Calculated properties

Q: What does r2SCAN give for Li2RhBi (space group F-43m)?
A: The E_f is -0.40 eV/atom.

Q: What does r2SCAN+U+rVV10 give for VCr2O6 (space group P42/mnm)?
A: The E_f is -2.24 eV/atom.

Q: What does PBE+D3 give for C5H2N3Cl (space group P1)?
A: The E_f is 0.29 eV/atom.

Q: What does r2SCAN+rVV10 give for PtY2Ge3 (space group P6/mmm)?
A: The E_f is -0.97 eV/atom.

Task: estimate the r2SCAN result for ScCuSn (space group R3m).
Answer: E_f -0.59 eV/atom

Task: estimate the r2SCAN result for Cr3KS5 (space group P21/m).
Answer: E_f -1.17 eV/atom

Q: What does r2SCAN give for Cs4BaU3O12 (space group R-3m)?
A: The E_f is -2.95 eV/atom.

Q: What does r2SCAN give for Mn2ZnPN4 (space group I-42m)?
A: The E_f is -0.54 eV/atom.

Q: What does r2SCAN+rVV10 give for MoFePb2O6 (space group I4mm)?
A: The E_f is -1.72 eV/atom.

Task: estimate the r2SCAN result for Rh3NiNa2B4 (space group C222).
Answer: E_f -0.26 eV/atom

Task: estimate the r2SCAN result for ThCo2RaO6 (space group P4/mmm) (no spin).
Answer: E_f -2.36 eV/atom

Q: What does r2SCAN give for Ir2Mo (space group Immm)?
A: The E_f is -0.24 eV/atom.

Task: estimate the r2SCAN+U result for Sn2FeZnO6 (space group P1).
Answer: E_f -1.77 eV/atom

Task: estimate the r2SCAN+D4 result for AsO2Cl3 (space group C2/c).
Answer: E_f -0.61 eV/atom

Task: estimate the r2SCAN result for CrK2O2 (space group Immm).
Answer: E_f -1.56 eV/atom

Q: What does r2SCAN+rVV10 give for PdBaTe2 (space group Cmcm)?
A: The E_f is -1.12 eV/atom.

Q: What does r2SCAN give for SrRh3Pb2 (space group P6/mmm)?
A: The E_f is -0.29 eV/atom.

Q: What does r2SCANh give for PdCoTl2F6 (space group P4/mmm)?
A: The E_f is -2.01 eV/atom.

Q: What does PBE give for Cu2Ba3Te4 (space group I-42d)?
A: The E_f is -1.14 eV/atom.

Q: What does PBE give for simple cubic Sb?
A: The E_f is 0.05 eV/atom.
As measured, Sb (amorphous, IV, explosive) has a formation enthalpy of 2.54 kcal/mol (298 K, relative to crystalline Sb III).

Task: estimate the r2SCAN+U result for MnZnO2 (space group P-4m2).
Answer: E_f -1.82 eV/atom

Task: estimate the r2SCAN+rVV10 result for ottemannite Sn2S3 (space group Pnma).
Answer: E_f -0.52 eV/atom
When it is measured, the formation enthalpy is -263.59 kJ/mol (298 K).

Task: estimate the r2SCAN+rVV10 result for LiHS (space group Ama2).
Answer: E_f -0.87 eV/atom
As measured, LiHS (phase not stated) has a formation enthalpy of -60.1 kcal/mol, or -0.869 eV/atom (298 K).

Q: What does r2SCAN give for LaWN3 (space group C2/c)?
A: The E_f is -1.09 eV/atom.

Task: estimate the r2SCAN result for AlRu2Pa (space group Fm-3m).
Answer: E_f -0.59 eV/atom

Q: What does r2SCAN+rVV10 give for chalcopyrite ZnSnP2 (space group I-42d)?
A: The E_f is -0.27 eV/atom.
When it is measured, the formation enthalpy is -86.6 kJ/mol.

Task: estimate the r2SCAN result for NiSc6Te2 (space group P-62m).
Answer: E_f -0.74 eV/atom

Task: estimate the r2SCAN result for IrS2 (space group Pnma).
Answer: E_f -0.52 eV/atom
Experiment gives it a formation enthalpy of -133 kJ/mol (298 K).

Q: What does r2SCAN give for FeLu2C4 (space group Ibam)?
A: The E_f is -0.35 eV/atom.

Task: estimate the HSE06+D3 result for Pd2IBr3 (space group Cc).
Answer: E_f -0.38 eV/atom

Q: What does r2SCAN+U+rVV10 give for PdNiK2Cl6 (space group Fm-3m)?
A: The E_f is -1.37 eV/atom.

Q: What does r2SCAN+rVV10 give for Tl4Na2SCl4 (space group P4/mnc)?
A: The E_f is -1.23 eV/atom.